Calculations on Co diffusing through the bulk of bcc Nb with PBEsol (remark: the same calculation in r2SCAN missed its lab check) yield an Arrhenius activation energy for diffusion, including any point-defect formation term of 2.26 eV.
With r2SCAN, we obtain for bulk diffusion of C in Rh (remark: this method missed its lab check) an Arrhenius activation energy for diffusion, including any point-defect formation term of 1.61 eV.
Calculations on Mn diffusing along the Σ11 (113)[1-10] STGB of fcc Cu with r2SCAN (remark: this method missed its lab check) yield a diffusion activation energy along [1-10], including any defect formation of 1.38 eV, a diffusion activation energy along [33-2], including any defect formation of 1.78 eV, a minimum activation energy over directions, referenced to bulk diffusion of -0.51 eV and a lowest grain-boundary diffusion activation energy relative to bulk, including the segregation energy of -0.64 eV.
With RPBE, we obtain for Ag diffusion along the Σ5 (310)[001] symmetric tilt grain boundary in fcc Au (remark: the same calculation in r2SCAN missed its lab check) a diffusion activation energy along [001], including any defect formation of 0.55 eV.
With RPBE, we obtain for Al self-diffusion along the Σ11 (332)[1-10] symmetric tilt grain boundary in fcc Al (remark: the same calculation in r2SCAN missed its lab check) a diffusion activation energy along [1-10], including any defect formation of 0.74 eV and a diffusion activation energy along [11-3], including any defect formation of 1.01 eV.
With r2SCAN, we obtain for Ru self-diffusion along the coincidence interface of Ru(0001) with β-Si3N4(0001) (matched at 25:3 surface cells, rotated by 30°, Si3N4 strained by 2.6% and 2.6%) (remark: this method missed its lab check; an idealized interface) a diffusion activation energy along [2-1-10], including any defect formation of 2.99 eV, a diffusion activation energy along [01-10], including any defect formation of 2.99 eV and a minimum activation energy over directions, referenced to bulk diffusion of -2.28 eV.
With PBEsol, we obtain for Si diffusing through the bulk of bcc Mo (remark: the same calculation in r2SCAN missed its lab check) an Arrhenius activation energy for diffusion, including any point-defect formation term of 4.07 eV.
Calculations on Al self-diffusion along the coincidence interface of Al(111) with Ti-terminated TiN(111) (13:12 supercell match, relative rotation 16.1°, with the strain (-1.7% and -1.7%) applied to TiN) with RPBE (remark: the same calculation in r2SCAN missed its lab check; an idealized interface) yield a diffusion activation energy along [-101], including any defect formation of 0.97 eV, a diffusion activation energy along [1-21], including any defect formation of 0.97 eV and a minimum activation energy over directions, referenced to bulk diffusion of -0.27 eV.
Calculations on Se diffusion in fcc Ag (bulk) with r2SCAN (remark: this method missed its lab check) yield an Arrhenius activation energy for diffusion, including any point-defect formation term of 1.21 eV.
Calculations on W self-diffusion along the Σ3 (111)[1-10] symmetric tilt grain boundary in bcc W with PBEsol (remark: the same calculation in r2SCAN missed its lab check) yield a diffusion activation energy along [1-10], including any defect formation of 2.12 eV, a diffusion activation energy along [11-2], including any defect formation of 2.12 eV and a minimum activation energy over directions, referenced to bulk diffusion of -3.03 eV.
With r2SCAN, we obtain for Rh self-diffusion along the coincidence interface of Rh(111) with N-terminated TiN(111) (16:13 supercell match, relative rotation 13.9°, with the strain (-0.4% and -0.4%) applied to TiN) (remark: this method missed its lab check; an idealized interface) a diffusion activation energy along [-101], including any defect formation of 1.79 eV, a diffusion activation energy along [1-21], including any defect formation of 1.79 eV and a minimum activation energy over directions, referenced to bulk diffusion of -1.91 eV.
With RPBE, we obtain for Rh self-diffusion along the coincidence interface of Rh(111) with bcc Ta(110) (6:5 lattice match, 19.5° rotation, strains of -0.4% and -2.4% in Ta) (remark: the same calculation in r2SCAN missed its lab check; an idealized interface; metastable, as the host can rebuild around the defect) a diffusion activation energy along [-101], including any defect formation of 2.89 eV and a diffusion activation energy along [1-21], including any defect formation of 2.90 eV.
Calculations on Ir self-diffusion along the coincidence interface of Ir(111) with N-terminated WC-type TaN(0001) (16:13 supercell match, relative rotation 13.9°, with the strain (2.7% and 2.7%) applied to TaN) with PBEsol (remark: the same calculation in r2SCAN missed its lab check; an idealized interface) yield a diffusion activation energy along [-101], including any defect formation of 2.31 eV, a diffusion activation energy along [1-21], including any defect formation of 2.31 eV and a minimum activation energy over directions, referenced to bulk diffusion of -2.40 eV.
With PBEsol, we obtain for Cu self-diffusion along the coincidence interface of Cu(111) with bcc Ta(110) (14:10 lattice match, 10.2° rotation, strains of 3.1% and -2.7% in Ta) (remark: the same calculation in r2SCAN missed its lab check; an idealized interface) a diffusion activation energy along [-101], including any defect formation of 1.26 eV, a diffusion activation energy along [1-21], including any defect formation of 1.26 eV and a minimum activation energy over directions, referenced to bulk diffusion of -0.81 eV.
Calculations on Ru self-diffusion along the Σ7 (21-30)[0001] symmetric tilt grain boundary in hcp Ru with PBEsol (remark: the same calculation in r2SCAN missed its lab check) yield a diffusion activation energy along [0001], including any defect formation of 2.29 eV and a diffusion activation energy along [4-510], including any defect formation of 3.41 eV.
Calculations on Mo self-diffusion along the coincidence interface of Mo(110) with Ru(0001) (15:16 lattice match, 24.7° rotation, strains of 3% and 0.9% in Ru) with PBEsol (remark: the same calculation in r2SCAN missed its lab check; an idealized interface) yield a diffusion activation energy along [-111], including any defect formation of 3.18 eV and a diffusion activation energy along [1-12], including any defect formation of 3.18 eV.